DFT results

With r²SCAN+rVV10, we obtain for zinc-site silver in MgZnSe2 (space group P-4m2) (ordered phase of the alloy) a net atomic charge of Ag from Bader analysis, defect charge state -1 of 0.29 e.
With r²SCAN, we obtain for silver in an interstitial position in zinc orthostannate (space group P4_122) (remark: the guest may have taken a host atom's site) a net atomic charge of Ag from Bader analysis, defect charge state +4 of 1.34 e.